Within r2SCAN meta-GGA, CrTi3(PO4)6 (R3) is found to have an oxygen 2p occupation number per atom of 4.9 and an oxygen 2p band centre (filled states only, valence band top at zero) of -2.94 eV. Gd2Ir3Ge5 (No. 72) was studied in r2SCAN meta-GGA, where its gadolinium 5d occupation number per atom equals 2.2, its occupied Gd 5d band centre relative to E_F equals -3.00 eV, its gadolinium 4f occupation number per atom equals 7.1, its occupied Gd 4f band centre relative to E_F equals -5.50 eV, its iridium 5d occupation number per atom equals 8.1 and its occupied Ir 5d band centre relative to E_F equals -3.32 eV.